Ca2ZnTe in Fm-3m by r²SCAN+rVV10 → density 4.23 g/cm³, energy above competing phases 420 meV/atom, cohesive energy 2.81 eV/atom, states at Fermi level 0.81 per eV per atom
orthorhombic TlPbSCl in Cmc2_1, #36 by DFT (r2SCAN) → volume 29.1 Å³ per atom